{"compound": "P3S2SeY6", "space_group": "C2/m", "method": "r²SCAN", "real part ε1 of the complex permittivity for 633 nm light": 1.3, "imaginary permittivity ε″ at 633 nm": 0.99}
{"compound": "Ga7La2Rh", "space_group": "P-4m2", "method": "r²SCAN", "real part ε1 of the complex permittivity for 633 nm light": -6.6, "imaginary permittivity ε″ at 633 nm": 34}
{"compound": "BiNb6Sb", "space_group": "Pm-3", "method": "r²SCAN", "real part ε1 of the complex permittivity for 633 nm light": 6.8, "imaginary permittivity ε″ at 633 nm": 29}
{"compound": "Ge2Y", "space_group": "Cmmm", "method": "r²SCAN", "real part ε1 of the complex permittivity for 633 nm light": -4.4, "imaginary permittivity ε″ at 633 nm": 16}
{"compound": "Ir3Re", "space_group": "P63/mmc", "method": "r²SCAN", "real part ε1 of the complex permittivity for 633 nm light": 5.4, "imaginary permittivity ε″ at 633 nm": 30}
{"compound": "Bi2SnZr6", "space_group": "P-62m", "method": "r²SCAN", "real part ε1 of the complex permittivity for 633 nm light": -9.1, "imaginary permittivity ε″ at 633 nm": 19}
{"compound": "Pt3Zr2", "space_group": "Cmcm", "method": "r²SCAN", "real part ε1 of the complex permittivity for 633 nm light": 7.4, "imaginary permittivity ε″ at 633 nm": 11}
{"compound": "Ir2MgSn", "space_group": "Fm-3m", "method": "r²SCAN", "real part ε1 of the complex permittivity for 633 nm light": 3.3, "imaginary permittivity ε″ at 633 nm": 16}
{"compound": "Ag5Ca6Ga", "space_group": "Cmmm", "method": "r²SCAN", "real part ε1 of the complex permittivity for 633 nm light": -7.7, "imaginary permittivity ε″ at 633 nm": 5.8}
{"compound": "LuNiH4", "space_group": "Cmcm", "method": "r²SCAN", "real part ε1 of the complex permittivity for 633 nm light": 1.8, "imaginary permittivity ε″ at 633 nm": 5.4}
{"compound": "RhSb2Sc", "space_group": "P-3m1", "method": "r²SCAN", "real part ε1 of the complex permittivity for 633 nm light": 6.6, "imaginary permittivity ε″ at 633 nm": 22}
{"compound": "AlY", "space_group": "Cmcm", "method": "r²SCAN", "real part ε1 of the complex permittivity for 633 nm light": -2.2, "imaginary permittivity ε″ at 633 nm": 11}
{"compound": "Ga2La5Pd", "space_group": "Pbam", "method": "r²SCAN", "real part ε1 of the complex permittivity for 633 nm light": -5.4, "imaginary permittivity ε″ at 633 nm": 20}
{"compound": "LaNiRhSnP", "space_group": "P4/nmm", "method": "r²SCAN", "real part ε1 of the complex permittivity for 633 nm light": 0.22, "imaginary permittivity ε″ at 633 nm": 13}
{"compound": "Sc4NiRh2", "space_group": "R-3m", "method": "r²SCAN", "real part ε1 of the complex permittivity for 633 nm light": -5.6, "imaginary permittivity ε″ at 633 nm": 14}
{"compound": "GaHf2Zn", "space_group": "P4/mmm", "method": "r²SCAN", "real part ε1 of the complex permittivity for 633 nm light": 1.9, "imaginary permittivity ε″ at 633 nm": 19}
{"compound": "Au6CaSb2", "space_group": "C2/m", "method": "r²SCAN", "real part ε1 of the complex permittivity for 633 nm light": -5.6, "imaginary permittivity ε″ at 633 nm": 21}
{"compound": "Ni5SrZn7", "space_group": "Imm2", "method": "r²SCAN", "real part ε1 of the complex permittivity for 633 nm light": -6.6, "imaginary permittivity ε″ at 633 nm": 18}
{"compound": "PdPt5", "space_group": "Cmmm", "method": "r²SCAN", "real part ε1 of the complex permittivity for 633 nm light": -26, "imaginary permittivity ε″ at 633 nm": 17}
{"compound": "EuPd2Si2", "space_group": "I4/mmm", "method": "r²SCAN", "real part ε1 of the complex permittivity for 633 nm light": -8.8, "imaginary permittivity ε″ at 633 nm": 8.9}
{"compound": "Al5NiPd4", "space_group": "P4/mmm", "method": "r²SCAN", "real part ε1 of the complex permittivity for 633 nm light": -5.6, "imaginary permittivity ε″ at 633 nm": 3.4}
{"compound": "In4IrLa2Ru", "space_group": "Amm2", "method": "r²SCAN", "real part ε1 of the complex permittivity for 633 nm light": 6.9, "imaginary permittivity ε″ at 633 nm": 19}
{"compound": "CaMg14Y", "space_group": "P-6m2", "method": "r²SCAN", "real part ε1 of the complex permittivity for 633 nm light": -24, "imaginary permittivity ε″ at 633 nm": 11}
{"compound": "CaZn2", "space_group": "Fd-3m", "method": "r²SCAN", "real part ε1 of the complex permittivity for 633 nm light": -17, "imaginary permittivity ε″ at 633 nm": 8.1}